DFT results

compound, case, method, remark, bond length O-Mo [Å], bond length O-Hf (to the surface) [Å], height above the adsorbate-free surface's top heavy atom [Å]
"HfO₂ (amorphous, 6.7 surface OH per nm²)", "O atom (bonded to Mo, and to Hf of the surface) of intact adsorbed MoO2Cl2, at a coverage of 0.84/nm²", r²SCAN+rVV10, "one small patch, and a learned potential made the glass", 1.75, 2.21, -0.9